First-principles data

PBEsol predicts that GaIn2Sb3 (space group I-4m2) has a lowest q = 0 optical phonon frequency ν_opt (minus sign if imaginary) of 37.17 cm⁻¹, an average κ_L at 300 K of 9.495 W/mK, a 300 K lattice thermal conductivity (LTC) transverse to the c axis of 10.15 W/mK, a c-axis phonon thermal conductivity κ_ph at T = 300 K of 8.182 W/mK and a direction-averaged lattice contribution to the thermal conductivity at 300 K with every element isotopically pure of 9.561 W/mK. HSE12s gives Co2RuNb (space group P4/mmm) an incompressibility of 272 GPa. r2SCAN+rVV10 predicts that Cu2CdSnTe4 (space group I-42m) (+1.6% uniaxial strain along [001]) has an energy relative to the unstrained structure of 0.867 meV/atom and a σ (uniaxial, tension positive) of 0.594 GPa. LDA gives Rb3SbSe4 (space group I-43m) an E_f of -0.8 eV atom⁻¹. PET-OMat-S (machine-learned potential) predicts that NiFe2W (space group I4/mmm) has an E_f of 0.0 eV atom⁻¹. r2SCAN+SOC predicts that B2SiGe3P2 (space group C2) (remark: doubtful: it includes the strain energy of another functional's geometry) has a ΔH_mix relative to BSi2P (I-42d) and BGe2P (I-42d) of 1.228 meV/atom. Stillinger-Weber (force field) predicts that ZnCd5S4Se2 (space group Cm) has an incompressibility of 62 GPa. PBEsol gives AlZnAuSc (space group F-43m) (remark: without LO-TO splitting) a highest phonon wavenumber at q = 0 (without LO–TO splitting) of 241 cm⁻¹. In experiments on ZrSi2 (phase not stated), the band gap is 0 eV (metallic, no gap). HSE06 predicts that ZrSi2 (zirconium disilicide) (space group P6_222) has a calculated band gap E_g of 0.0 eV. optB88-vdW gives ZnPdRhAl (space group F-43m) a volume per atom of 14 Å^3/atom. PBEsol gives CdZnLa2Cs2Se6 (space group Amm2) (constrained to the Cs2La2ZnCdTe6 lattice) a lowest q = 0 optical phonon frequency ν_opt (minus sign if imaginary) of 24.25 cm⁻¹, a ⟨ε_∞⟩ of 4.915 and a directionally averaged long-wavelength refractive index of 2.217. r2SCAN+SOC predicts that AlPd2Pt (space group I4/mcm) (remark: doubtful: it includes the strain energy of another functional's geometry) has an E_f of -0.7 eV atom⁻¹.